[SevenNet-0 (machine-learned potential)] MgZn3S2Se2 (P3m1), neutral Se-on-S antisite defect (site 2 of 4), relative to the pure elements, supercell of 64 atoms: formation energy E_f = 0.13 eV
[r²SCAN+rVV10] ScTi2NbC4 (Imma): density of states within about 0.4 eV of the Fermi energy = 0.157 states/eV per atom
[HSE06] V3WB8 (P6/mmm) (remark: doubtful: it includes the strain energy of another functional's geometry): formation energy from the elements = -0.62 eV/atom
[r2SCAN] La2Pt2Au (P4/mbm), (100) slab, 11.5-Å-thick slab: surface energy per unit area = 1.17 J m⁻²
[HSE06] SrGaAlS4 (P4/nbm), Sn substituting for Al, 1 in 4 (remark: doubtful: it includes the strain energy of another functional's geometry): substitutional energy = 3.90 eV
[PET-OMat-S (machine-learned potential)] SnGe3Si6 (Cm), neutral Si vacancy defect (site 6 of 6), relative to the pure elements, supercell of 30 atoms: formation energy E_f = 2.81 eV
[PET-OMat-S (machine-learned potential)] La5Si2Te (Fmmm), neutral La vacancy defect (3-fold site), relative to the pure elements, supercell of 32 atoms: formation energy E_f = 1.27 eV
[PBEsol] Sc3CuO6 (P-1): atomic volume = 10.7 Å^3/atom